r²SCAN run on Ti4HgPbC2 (P-6m2), neutral missing titanium atom (site 1 of 2), 32-site supercell finished: density of states within about 0.4 eV of the Fermi energy = 0.486 states/eV per atom
r²SCAN+SOC run on TaWMo (I4mm) finished: density of states within about 0.4 eV of the Fermi energy = 0.406 states/eV per atom
PBEsol run on Pd6SiGe2 (P-6) finished: density of states within about 0.4 eV of the Fermi energy = 0.217 states/eV per atom, Pd2Ge–Pd2Si mixing energy (P-62m endmembers as reference) = 6.626 meV/atom
PW91 run on palladium diselenide (Pa-3) finished: density of states within about 0.4 eV of the Fermi energy = 0.551 states/eV per atom